First-principles data

Calculations on polar orthorhombic (Pca21) HfO2 with In on 6.25% of the cation sites and compensating vacancies on 1.56% of the O sites (stress-free, one quasi-random Hf30In2O63 cell, single domain, axis 1 the long one and 3 along the polarization as counted from fluorite) with DFT (PBEsol) (remark: not checked against measurements) yield an elastic constant C11 of 373 GPa, an elastic constant C22 of 385 GPa, an elastic constant C33 of 387 GPa, an elastic constant C23 of 132 GPa, an elastic constant C13 of 119 GPa and an elastic constant C12 of 150 GPa.

Calculations on an In atom (with a share of the trapped electrons; neighbours O at 2.12, 2.15, 2.26 and 2.29 Å; nearest metal Zn at 2.99 Å; 2.86 Å from the defect) at interstitial H (charge -1; as a hydroxyl; nearest metals Zn at 2.6 Å, Zn at 2.7 Å, In at 2.7 Å, In at 2.9 Å and Zn at 3.4 Å) in amorphous-phase InGaZnO4 with r²SCAN ΔSCF (remark: not checked against measurements; a learned potential made the glass; it may ionize in a larger cell; metals trap two of the electrons, and in HSE06 such forms are almost never as stable as charge +1; without the cell's charged background, about 0.2 eV higher per unit of positive charge) yield a core-level In 3d binding-energy shift (relative to its element's mean in the defect-free film) of -0.74 eV.

With HISS, we obtain for V_N-Sc_Ga in wurtzite GaN (P6_3mc) (N↑ − N↓ equivalent to 0 μB at q = +3 and 1 μB at q = +2, higher-lying local minimum at q = +3) (remark: the pair isn't bound at some charges; such values missed their lab check) a vertical emission energy if radiative (electron capture at charge +3) of 2.70 eV and a vertical photoionization energy (hole release from charge +3) of 1.35 eV.

Calculations on pseudomorphic Au on Al(110) with RPBE (remark: the same calculation in r2SCAN+rVV10 missed its lab check on wetting) yield an energy per atom to add monolayer 1 from the unstrained bulk metal (negative if it wets) of -0.84 eV, an energy per atom to add monolayer 2 from the unstrained bulk metal of 0.13 eV, an energy per atom to add monolayer 3 from the unstrained bulk metal of 0.02 eV, a change in surface energy from the first monolayer, against the bulk metal of -1.15 J/m², a binding energy per atom of the first monolayer against free atoms (positive if bound) of 3.30 eV and an energy per atom to bury the first monolayer under the substrate's top layer of 0.29 eV.

Calculations on H2O2 on the pristine trigonal α-quartz SiO2 (0001) surface closed by siloxane bridges (non-dissociative adsorption, θ = 0.70 nm⁻²) with r²SCAN+rVV10 yield a net Bader charge on the adsorbate of -0.01 e and a vacuum level shift on adsorption of 0.13 eV.

With rev-vdW-DF2, we obtain for the formation of C5H5* and SiI2* from cyclo[CH(SiI2)CHCHCHCH]* on PtSi(011) with Si termination (lattice constants b < a < c) a Si-C distance in the transition state (breaking bond) of 2.17 Å, a magnitude of the transition state's imaginary frequency (rigid slab) of 64 cm-1, a net Bader charge on the adsorbate in the transition state of -0.86 e and a zero-point correction to the forward barrier of -0.09 eV.

Calculations on interstitial B in zinc-blende SiGe (F-43m) (an ordered alloy, net spin 0 μB at charge +1 and 1 μB at charge 0, in a metastable form at charge +1) with HISS (remark: one charge is never the lowest (negative U); from an extrapolated curve; such barriers missed their lab check, and real ones can be far lower) yield a classical capture barrier from the configuration-coordinate curves (hole capture at charge 0) of 0.27 eV.

With HSE06 hybrid DFT, we obtain for the O_i defect in sapphire (Al2O3) (charge +2, spin 1, about C1 symmetry, nucleus: O with 4 Al at 1.83 to 2.04 Å, 4.7 Å from the atom with the most spin) (remark: a lower, rearranged state exists; the ground state is unsure) a principal ¹⁷O hyperfine value (smallest in size) of 1.17 MHz, a principal ¹⁷O hyperfine value (middle in size) of 1.18 MHz, a principal ¹⁷O hyperfine value (largest in size) of -10.6 MHz and a core-polarization part of the isotropic ¹⁷O hyperfine coupling of 3.12 MHz.

With CCSD(T)//ωB97X-D3(BJ), we obtain for the gas-phase dissociative ionization e⁻ + SiH3(OPh) → SiH2(OPh) + H⁺ + 2 e⁻ (remark: not checked against measurements) a thermochemical threshold energy at 0 K of 17.55 eV.

With HSE06 hybrid DFT, we obtain for O vacancy near the amorphous Al2O3/amorphous InGaZnO4 interface (site with 1 Al, 1 Ga and 1 Zn neighbors in amorphous InGaZnO4, 0.2 Å away from interface 1) (remark: one site in one model; one charge is only metastable; the glass itself may hold the carrier; a lower structure may be missing; this method missed its lab check; includes rebonding) a vertical level above valence band of amorphous InGaZnO4 (charge +1 to +2) of 0.72 eV, a relaxation energy after the vertical transition (charge +1 to +2) of 2.57 eV and a mass-weighted displacement ΔQ between the charge states (+2/+1) of 14.6 amu^½ Å.

Calculations on lone molybdenum atom on a free-standing one-layer 1H-WSe2 membrane with a small pore of two neighbouring missing Se columns (at its final position after adsorption) with r²SCAN+rVV10 yield a Bader charge of Mo of 0.30 e, a Hirshfeld moment of Mo of 0.00 μB, a net spin moment of 0 μB, a shortest Mo-W distance of 2.46 Å and a shortest Mo-Se distance of 2.71 Å.

Calculations on the reaction SiH3CH3(g) → SiH2CH3* + H* (dissociative adsorption; SiH2CH3 goes to the Ge atom and H to the Si atom) at the two atoms of one dimer (bare Si and bare Ge) on clean Si0.75Ge0.25(001)-2×1, strained to the lattice of Si (−1.0%) (2.36 nm² cell) with transition-state theory on rev-vdW-DF2//r²SCAN+rVV10 (remark: r2SCAN+rVV10 missed its lab check on barriers; one random arrangement of the alloy) yield a log10 of the rate of crossing the barrier in s⁻¹ (from the gas at 1 Torr, per free site, 400 °C) of 1.6, a log10 of the rate of crossing the barrier in s⁻¹ (from the gas at 1 Torr, per free site, 600 °C) of 1.8, a log10 of the rate of crossing the barrier in s⁻¹ (from the gas at 1 Torr, per free site, 800 °C) of 1.9, a log10 of the rate of crossing the barrier in s⁻¹ (from the gas at 1 Torr, per free site, 1000 °C) of 2.1, a log10 of the rate constant of crossing the barrier in s⁻¹ (from the adsorbed state, 400 °C) of 8.5 and a log10 of the rate constant of crossing the barrier in s⁻¹ (from the adsorbed state, 600 °C) of 9.4.

With rev-vdW-DF2, we obtain for a 3-atom Ru cluster on Si(100)-(2×1):F with one F on each dimer atom (lowest-energy configuration found, surface reaction allowed) (remark: the same calculation in r2SCAN+rVV10 missed its lab check; an atom lies within the surface; it reacts with the surface, and a lower structure may well be missing) a binding energy per atom against isolated adatoms (positive if bound) of 0.70 eV, an energy per atom relative to the bulk metal of 1.09 eV and a binding energy per atom against free atoms (positive if bound) of 6.07 eV.

With r²SCAN+rVV10, we obtain for a neutral Sn atom on Si's site in hydrogen-terminated 4H-SiC(000-1) surface (computational cell spanning 0.98 nm^2) (remark: its k-points omit Γ, so the gap may be too wide) a highest occupied level of the slab (with Sn in the second atomic layer, relative to vacuum) of -4.09 eV, a lowest unoccupied level of the slab (with Sn in the second atomic layer, relative to vacuum) of -0.98 eV, a highest occupied level of the slab (with Sn in the fourth atomic layer, relative to vacuum) of -4.12 eV and a lowest unoccupied level of the slab (with Sn in the fourth atomic layer, relative to vacuum) of -1.01 eV.

With vdW-DF2, we obtain for SiH3(NMe2) adsorbed on bare TiN(100) (non-dissociative adsorption, θ = 0.86 nm⁻²) (remark: the same calculation in r2SCAN+rVV10 missed its lab check) an adsorption energy (negative if bound) of -0.89 eV.

With transition-state theory with Eckart tunneling on ωB97M-V//ωB97X-D3(BJ), we obtain for the gas-phase proton-transfer reaction WOCl4 + HCOOH → WO(HCOO)Cl3 + HCl (remark: this method missed its lab check on rates; overstated, as the saddle lies below the reactants) a log10 of the rate constant in cm³ molecule⁻¹ s⁻¹ (100 °C, high-pressure limit) of -12.7, a log10 of the rate constant in cm³ molecule⁻¹ s⁻¹ (200 °C, high-pressure limit) of -12.9, a log10 of the rate constant in cm³ molecule⁻¹ s⁻¹ (300 °C, high-pressure limit) of -13.0 and a log10 of the rate constant in cm³ molecule⁻¹ s⁻¹ (400 °C, high-pressure limit) of -13.1.